Computed values

Calculations on F3HMgRb2 in Immm with SevenNet-0 (machine-learned potential) yield a GH of 19.34 GPa, a modulus of elasticity (Hill average) of 48.35 GPa, a ν_VRH of 0.250, a longitudinal acoustic velocity (polycrystalline average) of 4.125 km s⁻¹, a polycrystalline transverse sound velocity of 2.382 km s⁻¹ and a Debye temperature ΘD from the average sound velocity of 302.6 K.

With r2SCAN meta-GGA, we obtain for a substitutional Sb impurity at the Sn site in Pb4Se5Sn in R-3m (1 of 4 replaced) (remark: doubtful) a length of lattice vector c of 53.10 Å.